DFT results

Crystal; Symmetry; System; Theory; Result
MgSc2Ir intermetallic; P4/mmm; -0.5% (110) biaxial strain; HSE12s; "density of states within about 0.2 eV of the Fermi energy 0.359 states/eV per atom; mean Fermi speed 6.630 10⁵ m/s"
scandium gallium aluminum nitride (Sc3GaAl4N8); Cm; -2% (010) biaxial strain; MACE-MPA-0+D3(BJ) (machine-learned potential); "strain energy Es 7.143 meV per atom; average in-plane normal stress (+ tensile, − compressive) -4.672 GPa"